First-principles data

## ZrSnSi2O8 (Cm)
DFT-r2SCAN results
remark: doubtful: it includes the strain energy of another functional's geometry
ΔE_mix vs. Fmm2 ZrSi3O8 and Fmm2 ZrSn3O8: -9.229 meV per atom

## ZrSn2SiO8 (Cm)
DFT-PBE results
remark: doubtful: the cell and its end members may not have kept one structure
ΔE_mix vs. Fmm2 ZrSi3O8 and Fmm2 ZrSn3O8: 8.226 meV per atom